First-principles data

* barium pyrophosphate (space group No. 12): HSE06+BSE exciton binding energy (lowest direct state) 1.019 eV, refractive index at λ = 589 nm from the Bethe–Salpeter equation 1.730
* CdHg4SeS2Te2 (space group Cm): SevenNet-l3i5 (machine-learned potential) transverse acoustic velocity v<sub>T</sub> in polycrystalline form 1.320 km s⁻¹, elastic Debye temperature θ<sub>D</sub> 140.4 K
* LaGa2 (space group I41/amd): DFT-r2SCAN bulk resistivity at room temperature 66.5 micro-ohm cm
* Mo2Ru3Ni (space group P3m1): DFT-HSE06 (remark: without LO-TO splitting) highest phonon wavenumber at q = 0 (without LO–TO splitting) 244 cm^-1
* SrNiSi (space group No. 129), +1% (001) biaxial strain: HISS N(E) within ~0.2 eV of E<sub>F</sub> 0.566 states/eV per atom, E<sub>strained</sub> − E<sub>unstrained</sub> 0.310 meV per atom, mean in-plane stress (negative in compression) 0.722 GPa
* Au<sub>2</sub>SbTe (space group No. 8): DFT-HSE06 theoretical band gap 0.00 eV
* ScGaN2 (space group P2/m): DFT-PBEsol atomic volume 10.3 Å^3/atom
* Hf<sub>2</sub>NiAu (space group No. 99): DFT (LDA) (remark: doubtful: it includes the strain energy of another functional's geometry) formation enthalpy -0.43 eV atom⁻¹
* tin dioxide (space group No. 61), +1.5% (001) biaxial strain, out-of-plane dimension fixed: DFT-PBEsol lowest Γ-point phonon frequency excluding acoustic modes (imaginary reported as negative) 69.71 cm^-1
* RhAsSe (space group No. 29), constrained to the RhAsS lattice: DD-RSH-CAM+SOC theoretical band gap 1.38 eV
* LaZrCo<sub>2</sub> (space group No. 123): PBEsol+SOC N(E) within ~0.2 eV of E<sub>F</sub> 0.997 states/eV per atom
* TaNb<sub>3</sub>C<sub>2</sub>N<sub>2</sub> (space group No. 187): DFT (LDA) (remark: doubtful: it includes the strain energy of another functional's geometry) formation enthalpy -1.20 eV atom⁻¹
* GaPSiSe (space group No. 156): PET-OMat-S+D3(BJ) (machine-learned potential) C44 15.85 GPa, isotropic Poisson ratio (VRH) 0.191
* La<sub>3</sub>YO (space group No. 221), constrained to the La<sub>3</sub>InO lattice: DFT-PBEsol bulk resistivity at room temperature 29.2 micro-ohm cm
* Ba4Sn2SeS7 (space group P1): DFT-HSE06 theoretical band gap 3.21 eV
* Mo<sub>4</sub>WRu<sub>3</sub> (space group No. 123), constrained to the Ti<sub>4</sub>WRu<sub>3</sub> lattice: DFT-HSE06 N(E) within ~0.2 eV of E<sub>F</sub> 1.206 states/eV per atom